Calculated properties

Bi3As5Te6 in Pm by DFT (PBEsol) → mixing enthalpy with respect to R-3m Bi4Te3 and R-3m As4Te3 17.73 meV/atom
FeIr2 in C2/m, (001) surface, 12.1 Å film by hybrid DFT (HSE06) (remark: not the ground state) → computed band gap 0.00 eV
Sr2Ca2MgAg in P-1 by DFT (r2SCAN) → computed band gap 0.00 eV
RbAuC2 in P4/mmm, Ba substituting for Rb, 1 out of 8 by DFT (PBEsol) → substitution energy -1.03 eV
RhMoO5 in Pmma by hybrid DFT (HSE06) → magnetic moment per atom 0.06 μB per atom
ordered Cs0.5K0.5NaTe in P-3m1, (10-10) facet, thickness t = 9.3 Å by AM05 → electron affinity 1.92 eV
Co3Pd in I4/mmm, (100) facet, thickness t = 3.6 Å by DFT (PBEsol) → density of states within about 0.2 eV of the Fermi energy 1.219 states/eV per atom, spin polarization P close to the Fermi level -71.90 %, highest spin magnetic moment among all atomic sites 1.950 μB
NbMoPt14 in P4/mmm, neutral Pt vacancy (site 3 of 5), 32-atom cell by r2SCAN+SOC → density of states within about 0.4 eV of the Fermi energy 0.943 states/eV per atom
ordered HgSe0.5Te0.5 in R3m, Cd substituting for Hg (next to 4 Te), 1 out of 16 by DFT (r2SCAN) → computed E_gap (HOMO-LUMO) 0.000 eV
Rb2PdBr3I in Amm2 by PET-MAD-S 1.6+D3(BJ) (machine-learned potential) → θ_D from the mean sound velocity 137.7 K
MnPd2Ga in P4/mmm, Zn substituting for Pd, 1 out of 16 by DFT (PBEsol) → density of states within about 0.4 eV of the Fermi energy 0.527 states/eV per atom, spin polarization P close to the Fermi level -55.94 %, total magnetization of the cell 32.25 μB, highest spin magnetic moment among all atomic sites 3.797 μB
Sc2Mn3Ge in P63/mmc, (10-10) facet, thickness t = 12.7 Å by MACE-MPA-0 (machine-learned potential) → γ_surf 1.54 J/m²